Simulation summary

SrSnAs (P4/nmm) by r2SCAN+rVV10 → K_0 44 GPa